non-crystalline Si2N2O with functional groups at areal densities of 1.7 nm⁻² (NH2), 3.4 nm⁻² (OH) and 3.4 nm⁻² (NH), etch step (*NH)2(*O)Si(OH) + HF(g) → (*NH)2SiF(OH) + *OH (HF breaking the Si-O back bond), Si center, neighbors before reaction O (1.62 Å), O (1.66 Å), N (1.70 Å) and N (1.73 Å), scission of the 1.66 Å bond, 1.18 nm² cell by rev-vdW-DF2//r2SCAN+rVV10 (remark: r2SCAN+rVV10 missed its lab check on barriers; a higher saddle may lie on the way; its edge-sharing tetrahedra may be unusually reactive; one patch of a glass that a learned potential made; one site of one small amorphous model; the surface is metastable, as it has a lower form) => activation barrier (from the adsorbed state) 1.73 eV, transition-state energy (relative to the separated reactants) 0.87 eV
β-Si3N4(0001) slab capped with 6.0 NH2/nm² and 6.0 NH/nm², etch step (*N)2(*NH)SiF + HF(g) → (*N)2SiF2···*NH2 (HF adding across the Si-N back bond (to *NH); biaxially strained by +4%), A_cell = 1.62 nm² by r2SCAN+rVV10 (remark: this method missed its lab check on barriers; a higher saddle may lie on the way) => activation barrier (from the adsorbed state) 1.24 eV
otherwise uncovered silicon (001) surface with 2×1 periodicity, reaction CH3* + H* → CH4(g) (recombinative desorption) at facing atoms of two dimer rows (Ge-CH3 and Ge-H), in-plane supercell area 2.36 nm² by HSE06-D3(BJ)//r2SCAN+rVV10 (remark: r2SCAN+rVV10 missed its lab check on barriers; a bare dimer is flat rather than buckled in some state; a state with two lone dangling bonds may have a lower, spin-polarized form) => activation barrier 2.37 eV
GaAs(110) with OH singly bound to each top Ga and H singly bound to each top As, etch step *Ga + *OH + HCl(g) → *Ga-Cl + H2O(g) (HCl turning OH into H2O), 1.35 nm² slab cell by RPBE//r2SCAN+rVV10 (remark: not checked against measurements; a higher saddle may lie on the way; the saddle covers only a later part of the step; the surface is metastable, as it has a lower form) => activation barrier (from the start of the path) 0.26 eV, transition-state energy (relative to the separated reactants) -0.05 eV, overall barrier (largest rise from any state to a later one, desorption included) 0.26 eV